Calculated properties

Compound, Space group, Case, Method, Remark, Result
Mo vacancy near the interface of h-BN on monolayer MoS2, -, "3.1 Å into the monolayer MoS2 from interface 2, at a site bonded to 6 S", HISS, one site in one model; the carrier is trapped on other atoms nearby; not converged with the cell's size; a broken-symmetry spin state; the same calculation in HSE06 missed its lab check, effective correlation energy U (charge +1) 0.42 eV; effective correlation energy U (charge 0) 0.93 eV; effective correlation energy U (charge -1) 0.78 eV; effective correlation energy U (charge -2) 0.78 eV
interstitial O2 molecule in a-InGaZnO of composition In:Ga:Zn = 1:1:4, -, "at a site beside a void where it rests at charge 0 as a triplet O2 molecule, with O bonded to no metal, and O bonded to Zn at 2.30 Å, Fermi level at the conduction band minimum, against O2 gas", HSE06 (relaxed in HSE06), "a learned potential made the glass; not checked against measurements, and a related check on crystals missed; without dispersion; one site in one model; includes a lasting rearrangement of the glass", formation energy (charge 0) 1.20 eV; formation energy (charge -2) 0.00 eV
gaseous Ti(NH2)2, -, name: diamidotitanium, ωB97M-V without VV10//ωB97X-D3(BJ), -, dipole moment 0.73 D
pristine W(110) surface, -, "reaction RuCp2 → Ru(C5H5)* + C5H5* (dissociative adsorption), 1.13 nm² cell", r²SCAN+rVV10, the saddle may be that of another motion, zero-point correction to the activation barrier (from the adsorbed state) -0.08 eV; zero-point correction to the transition-state energy (relative to the separated reactants) -0.21 eV
amorphous SiO2 slab with 4.1 Si-bound CH3 groups per nm² of surface, -, "etch step (*O)3Si(CH3) + H2O(g) → (*O)3Si(OH) + CH4(g) (H2O replacing CH3), at the Si that starts bonded to O at 1.61, O at 1.64, O at 1.66 and C at 1.84 Å, whose 1.84 Å bond breaks, 1.45 nm² cell", transition-state theory on HSE06-D3(BJ)//r²SCAN+rVV10 with a CCSD(T) cluster correction, r2SCAN+rVV10 missed its lab check on barriers; may include the release of crowding strain; one patch of a glass that a learned potential made; one site of one small amorphous model, "log10 of the rate of crossing the barrier in s⁻¹ (from the gas at 1 Torr, per free site, 25 °C) -32.2; log10 of the rate of crossing the barrier in s⁻¹ (from the gas at 1 Torr, per free site, 250 °C) -17.5; log10 of the rate of crossing the barrier in s⁻¹ (from the gas at 1 Torr, per free site, 600 °C) -9.6; log10 of the rate constant of crossing the barrier in s⁻¹ (from the adsorbed state, 25 °C) -28.1; log10 of the rate constant of crossing the barrier in s⁻¹ (from the adsorbed state, 250 °C) -11.3; log10 of the rate constant of crossing the barrier in s⁻¹ (from the adsorbed state, 600 °C) -2.4"
wurtzite gallium nitride, -, "substitutional Co impurity at the Ga site, charge 0, spin 2, about Cs symmetry, nucleus: Ga with 4 N at 1.94 to 1.96 Å, 3.18 Å from the atom with the most spin", r²SCAN on HSE06 geometries, -, quadrupole coupling eQVzz/h of ⁶⁹Ga 2.57 MHz; net spin on the atom (in its Voronoi cell) 0.009 electrons
"aqueous conversion of [Zn(CH5N)(H2O)5]²⁺ (octahedral, singlet, ligand bound by 1 amine N) to [Zn(CH5N)(H2O)4]²⁺ (trigonal bipyramidal, singlet, ligand bound by 1 amine N)", -, "balanced by liquid water; ligand, in any protonation state: methylamine", r²SCAN-D4/SMD//B3LYP-D4 with no outer waters, not checked against measurements, standard Gibbs energy change at 25 °C 6.2 kJ/mol
"InGaZnO4 (amorphous, low density, 4.75 g/cm³)", -, "Ga atom (bonded to 4 O; 3.96 Å from the defect) at interstitial H (charge -1; as a hydroxyl; nearest metals Ga at 2.3 Å, Zn at 2.4 Å, In at 2.6 Å, Zn at 2.9 Å and In at 3.0 Å)", LAK on r²SCAN geometries, "such values missed their lab check; a learned potential made the glass; metals trap two of the electrons, and in HSE06 such forms are almost never as stable as charge +1", quadrupole coupling C_Q of ⁷¹Ga 10.9 MHz
"Hf0.5Zr0.5O2 (polar orthorhombic, Pca2_1) co-doped with La on 6.25% and Ga on 6.25% of cation sites, with charge-compensating vacancies on 3.12% of the O sublattice", -, "stress-free, one quasi-random Hf14Zr14La2Ga2O62 cell, single domain, axis 1 the long one and 3 along the polarization as counted from fluorite", r2SCAN, not checked against measurements, elastic constant C44 79 GPa; elastic constant C55 68 GPa; elastic constant C66 97 GPa
an O vacancy near the interface of Al2O3 on Al0.25Ga0.75N(0001), -, "2.7 Å into the amorphous Al2O3 from interface 1, the Ga face, (0001), of Al0.25Ga0.75N against Al2O3, at a site bonded to 4 Al", r2SCAN, one site in one model; one charge is only metastable; not converged with the cell's size; a lower structure may be missing; the same calculation in HSE06 missed its lab check, transition level above valence band of Al0.25Ga0.75N (+2/+1) 3.61 eV
Si(111) whose top-layer Si atoms each carry one F, -, "etch step (*Si)3Si• + FNO(g) → (*Si)3SiF + NO(g) (the dangling bond taking F from FNO), 1.15 nm² cell", r²SCAN+rVV10, not checked against measurements, "reaction energy (from the separated reactants to the separated products) -2.80 eV; reaction energy (from the separated reactants to the adsorbed products, before desorption) -2.93 eV; desorption energy of the gaseous product 0.13 eV"
"HfO2 (polar orthorhombic, Pca2_1) co-doped with Gd on 3.12% and Sc on 3.12% of cation sites, with charge-compensating vacancies on 1.56% of the O sublattice", -, "stress-free, one quasi-random Hf30GdScO63 cell, uniform polarization reversal with the polar and spacer layers swapping roles", r2SCAN, not checked against measurements, "energy of the reversed state relative to the start, with the dopants left in place 18.0 meV per formula unit; spontaneous polarization (half the charge switched along c) 48.7 μC/cm²"
"Ce-doped polar orthorhombic (Pca2_1) HfO2 with Ce on 6.25% of cation sites, the dopants filling adjacent cation planes normal to the polar phase's c axis in turn", -, "stress-free, Hf30Ce2O64 cell, uniform polarization reversal with oxygen crossing the cation planes, through Pbcm", r²SCAN+rVV10, -, volume per cation site (at the transition state) 32.79 Å³; theoretical band gap (at the transition state) 2.3 eV
atomic F adsorbed on clean Ag(111), -, coverage 0.87 per nm², r²SCAN+rVV10, this method missed its lab check, adsorption energy (negative if bound) -3.78 eV; adsorption energy (against half a free F2 molecule) -2.92 eV
adsorbate-free Mo(110), -, "C atom (in C4H9S; bonded to 2 H, C and S) of reacted BuSH (split into C4H9S (on Mo) and H (on Mo)), coverage 0.89 per nm²", PBEsol ΔSCF on r²SCAN+rVV10 geometries, not checked against measurements; other products may be lower, "core-level C 1s binding-energy shift (relative to C bonded to 2 H, C and S in gaseous BuSH, after adding the adsorbate-free surface's work function) -1.76 eV"
adsorbate-free Cu(111), -, "surface Cu atom (bonded to 9 Cu, and to F of the adsorbate; 0.1 Å above the adsorbate-free surface's top heavy atom; one of 2 alike) beside intact adsorbed AlF3, coverage 1.14 per nm²", r²SCAN on r²SCAN+rVV10 geometries, -, "Bader charge of Cu (ground state) 0.10 e; Bader charge of Cu (with the core hole, counting its charge) 0.60 e"
third transition state in the aqueous cleavage of the B-N bond of B(NH2)(OH)-NHB(NH2)2 (a cluster model of boron nitride) by OH⁻, -, "3 further explicit waters, etchant at 1 mol/L, associative path; at this point: B-N breaks", ωB97M-V/SMD//B3LYP-D4, -, B-N Wiberg bond order (bond to the leaving group) 0.25; intrinsic atomic orbital charge on the central B 0.86 e; intrinsic atomic orbital charge on the leaving N -0.79 e
gas-phase reaction SbH2(vinyl) → SbH2 + vinyl, -, -, a collision-limit estimate on ωB97M(2)//PBE0-D3(BJ), not checked against measurements, log10 of an upper bound on the high-pressure rate constant in s⁻¹ (200 °C) -12.1; log10 of an upper bound on the high-pressure rate constant in s⁻¹ (300 °C) -6.8; log10 of an upper bound on the high-pressure rate constant in s⁻¹ (400 °C) -3.1
Mo5 cluster adsorbed on the bare TiN(111) surface with Ti termination, -, unreacted with the surface, PBEsol, the same calculation in r2SCAN+rVV10 missed its lab check; includes a change of the slab's own moment; the slab's magnetism may be an artefact, energy of the heaped or upright form less the flat-lying form 1.27 eV
clean Si0.75Ge0.25(001)-2×1, -, "band of the Si-H stretch of SiH bonded to Ge and two Si (one mode per cell) at the reacting site after the step SiH4(g) → SiH3* + H* (at the two atoms of one dimer (bare Si and bare Si)), 2.4 nm² cell", r²SCAN+rVV10, "not checked against measurements; this method's intensities are noisy on Si and Ge, and weak ones by twofold or more; the product may have lower forms", "infrared intensity (per cell, field normal to the surface) 11 km/mol"
a-In–Ga–Zn–O with cation ratio In:Ga:Zn = 3:1:1, -, "O atom (bonded to 3 In and 1 Ga at 1.99 to 2.28 Å), defect-free, quenched sample 2", r2SCAN, such values missed their lab check; a learned potential made the glass, quadrupole coupling C_Q of ¹⁷O 2.02 MHz; field-gradient asymmetry η 0.84
titanium monosilicide (TiSi), #62, "F at a vacancy trap on the Ti sublattice, F next to 3 Ti and 3 Si", RPBE on rescaled r²SCAN geometries, not checked against measurements, "binding energy of interstitial F to the vacancy (positive if they attract, without zero-point energy) 1.42 eV; binding energy of interstitial F to the vacancy (positive if they attract, with zero-point energy from r2SCAN) 1.44 eV"
gaseous Re(OMe), -, name: methoxorhenium, r²SCAN-D4//ωB97X-D3(BJ), not checked against measurements, vertical ionization energy 6.99 eV; adiabatic ionization energy 6.94 eV; vertical electron affinity 0.69 eV; adiabatic electron affinity 0.92 eV; anion vertical detachment energy 1.11 eV
a-HfO2 and a-SiO2 between two TiN(001) electrodes (+1.7 O/nm²), -, model's 5 O atoms bonded to three Hf and one Ti in the amorphous HfO2 in a stack, PBEsol on r²SCAN geometries, atoms' shifts narrowly missed their lab check; one small model of the interface; the shift's zero is unsure by a few tenths of an eV, mean initial-state O 1s binding-energy shift (relative to the mean line 3 to 5.5 Å from the metal in the amorphous HfO2) 0.16 eV; lowest initial-state O 1s binding-energy shift (relative to the mean line 3 to 5.5 Å from the metal in the amorphous HfO2) 0.03 eV; highest initial-state O 1s binding-energy shift (relative to the mean line 3 to 5.5 Å from the metal in the amorphous HfO2) 0.29 eV